Calculated properties

According to DFT (PBEsol), orthorhombic InAg7 (Fmmm, no. 69) has a density of electronic states g(E) within roughly 0.2 eV on either side of the Fermi level of 0.282 states/eV per atom, a Voigt–Reuss–Hill shear modulus of 30.34 GPa, a VRH Young's modulus of 83.52 GPa, a Poisson's ratio (Hill) of 0.376, a polycrystalline longitudinal sound velocity of 3.816 km/s and a speed of sound (shear waves, polycrystal) of 1.699 km/s.
At the r2SCAN-L level, orthorhombic AuBa (Pnma, no. 62) (uniaxially strained by +0.75% along [010]) shows a density of electronic states g(E) within roughly 0.2 eV on either side of the Fermi level of 0.651 states/eV per atom.
According to DFT (LDA), Te (Pm-3m) (at 1.5 GPa) has a density of electronic states g(E) within roughly 0.2 eV on either side of the Fermi level of 0.553 states/eV per atom and a ⟨v_F⟩ of 16.13 10⁵ m/s.
At the DFT (LDA) level, beta-molybdenum digermanide (uniaxially strained by +0.8% along [110]) shows a density of electronic states g(E) within roughly 0.2 eV on either side of the Fermi level of 0.247 states/eV per atom and a ⟨v_F⟩ of 3.824 10⁵ m/s.
At the DFT (r2SCAN) level, tetragonal InCuAg2 (P4/mmm, no. 123) shows a density of electronic states g(E) within roughly 0.2 eV on either side of the Fermi level of 0.278 states/eV per atom.
According to OFR2, hexagonal MnHfC (P-62m, no. 189) has a density of electronic states g(E) within roughly 0.2 eV on either side of the Fermi level of 0.447 states/eV per atom.
According to DFT (PBEsol), monoclinic lanthanum dicarbide (C2/m, no. 12) (fixed YC2 cell) has a density of electronic states g(E) within roughly 0.2 eV on either side of the Fermi level of 0.222 states/eV per atom.
At the DFT (r2SCAN) level, tetragonal Bi2TmO4Cl (P4/mmm, no. 123) shows a density of electronic states g(E) within roughly 0.2 eV on either side of the Fermi level of 0.647 states/eV per atom, a spin polarisation near the Fermi level of -100 % and a largest local spin magnetic moment μ_spin of 1.864 Bohr magnetons.
At the hybrid DFT (HSE06) level, ReCo3 (P63/mmc) (on the lattice of ReIr3) (remark: doubtful: the cell isn't fully relaxed) shows a density of electronic states g(E) within roughly 0.2 eV on either side of the Fermi level of 0.440 states/eV per atom, a spin polarisation near the Fermi level of -33.06 % and a largest local spin magnetic moment μ_spin of 2.341 Bohr magnetons.
According to DFT (PBEsol), tetragonal GaAlPd5Cd (I4mm, no. 107) has a density of electronic states g(E) within roughly 0.2 eV on either side of the Fermi level of 0.346 states/eV per atom.
At the DFT (PBEsol) level, orthorhombic In2CoNi2Pd (Cmmm, no. 65) (fixed PdNi2AgIn2 cell) shows a density of electronic states g(E) within roughly 0.2 eV on either side of the Fermi level of 1.099 states/eV per atom, a spin polarisation near the Fermi level of -59.10 % and a largest local spin magnetic moment μ_spin of 2.138 Bohr magnetons.
At the rSCAN level, CsCl-type RuTi shows a density of electronic states g(E) within roughly 0.2 eV on either side of the Fermi level of 0.231 states/eV per atom and a ⟨v_F⟩ of 7.418 10⁵ m/s.
According to WC, PdAuSb2 (P-3m1) (at 2 GPa) has a density of electronic states g(E) within roughly 0.2 eV on either side of the Fermi level of 0.418 states/eV per atom, a ⟨v_F⟩ of 7.559 10⁵ m/s, a Voigt–Reuss–Hill shear modulus of 20.40 GPa, a VRH Young's modulus of 57.73 GPa, an elastic stiffness constant C11 of 136.1 GPa and an elastic stiffness constant C12 of 116.7 GPa.
According to WC, orthorhombic Al2In2NAs3 (Pmm2, no. 25) (fixed In2Al2NP3 cell) has a density of electronic states g(E) within roughly 0.2 eV on either side of the Fermi level of 0.027 states/eV per atom.
At the DFT (PBEsol) level, tetragonal Ag3Nb (P4/nmm, no. 129) (uniaxially strained by -1.5% along [001], zero transverse strain) shows a density of electronic states g(E) within roughly 0.2 eV on either side of the Fermi level of 0.436 states/eV per atom, a strain energy E_s of 2.489 meV atom⁻¹ and a uniaxial stress (+ tensile, − compressive) of -2.932 GPa.
At the TM level, trigonal HfTa2SiC4 (P3m1, no. 156) (fixed Ta2TiSiC4 cell) shows a density of electronic states g(E) within roughly 0.2 eV on either side of the Fermi level of 0.439 states/eV per atom.
At the WC level, monoclinic Pb2Ir (C2/m, no. 12) shows a density of electronic states g(E) within roughly 0.2 eV on either side of the Fermi level of 0.539 states/eV per atom.
According to BEEF-vdW, beta-diplatinum silicide (under +4.5% shear between [1-100] and [0001]) has a density of electronic states g(E) within roughly 0.2 eV on either side of the Fermi level of 0.221 states/eV per atom, a strain energy E_s of 8.170 meV atom⁻¹ and a τ of 3.831 GPa.
At the HSEsol level, tetragonal Pt2PdFe2Mn (P4mm, no. 99) (remark: not the ground state) shows a density of electronic states g(E) within roughly 0.2 eV on either side of the Fermi level of 0.342 states/eV per atom, a spin polarisation near the Fermi level of -48.36 % and a largest local spin magnetic moment μ_spin of 4.325 Bohr magnetons.
At the DFT (r2SCAN) level, trigonal NiPd4Co5 (P3m1, no. 156) (uniaxially strained by +2% along [1-100]) shows a density of electronic states g(E) within roughly 0.2 eV on either side of the Fermi level of 0.849 states/eV per atom, a spin polarisation near the Fermi level of -69.14 % and a largest local spin magnetic moment μ_spin of 2.125 Bohr magnetons.
According to SCAN+rVV10, tetragonal PbSnCa2AsP (P4mm, no. 99) ((001) biaxial strain, ε = +2%) has a density of electronic states g(E) within roughly 0.2 eV on either side of the Fermi level of 0.246 states/eV per atom.
At the TM level, BaNiSn3 (I4mm) shows a density of electronic states g(E) within roughly 0.2 eV on either side of the Fermi level of 0.381 states/eV per atom.
According to optPBE-vdW, tetragonal RuTa3 (P4/mmm, no. 123) (ε_biax = +1.5% in the (001) plane, all other strains zero) has a density of electronic states g(E) within roughly 0.2 eV on either side of the Fermi level of 0.474 states/eV per atom, a ⟨v_F⟩ of 5.179 10⁵ m/s, a strain energy E_s of 12.00 meV atom⁻¹ and a mean in-plane normal stress in the tension-positive convention of 7.318 GPa.
At the PBEsol+SOC level, tetragonal NiCuScGe2 (I-4m2, no. 119) shows a density of electronic states g(E) within roughly 0.2 eV on either side of the Fermi level of 0.418 states/eV per atom.
At the DFT (r2SCAN) level, eta-AuSn4 (Ccce) (+3.6% uniaxial strain along [100]) shows a density of electronic states g(E) within roughly 0.2 eV on either side of the Fermi level of 0.436 states/eV per atom and a uniaxial stress (+ tensile, − compressive) of 1.933 GPa.
At the LDA (VWN) level, Au2CdZn (P4/mmm) (started as P4/mmm) shows a density of electronic states g(E) within roughly 0.2 eV on either side of the Fermi level of 0.240 states/eV per atom and a ⟨v_F⟩ of 12.81 10⁵ m/s.
At the M06-SX level, tetragonal BiSnIn (I4mm, no. 107) shows a density of electronic states g(E) within roughly 0.2 eV on either side of the Fermi level of 0.439 states/eV per atom and a ⟨v_F⟩ of 12.54 10⁵ m/s.
At the DFT (LDA) level, tetragonal WHf4N4 (I4/m, no. 87) shows a density of electronic states g(E) within roughly 0.2 eV on either side of the Fermi level of 0.188 states/eV per atom.
At the PBEsol+SOC level, AlCo3 (Pm-3m) shows a density of electronic states g(E) within roughly 0.2 eV on either side of the Fermi level of 1.591 states/eV per atom, a largest local spin magnetic moment μ_spin of 1.286 Bohr magnetons and a magnitude of the largest atomic orbital magnetic moment of 0.096 Bohr magnetons.
According to HISS, hexagonal Ga2CuMg6 (P-62m, no. 189) has a density of electronic states g(E) within roughly 0.2 eV on either side of the Fermi level of 0.315 states/eV per atom.
According to DFT (PBEsol), rhombohedral Cr3Nb3Ge2 (R32, no. 155) (fixed V3Cr3Ge2 cell) has a density of electronic states g(E) within roughly 0.2 eV on either side of the Fermi level of 0.438 states/eV per atom.
According to DFT (r2SCAN), cubic InLu3C (Pm-3m, no. 221) ((110) biaxial strain, ε = -0.8%) has a density of electronic states g(E) within roughly 0.2 eV on either side of the Fermi level of 0.095 states/eV per atom, a strain energy E_s of 2.395 meV atom⁻¹ and a mean in-plane normal stress in the tension-positive convention of -1.850 GPa.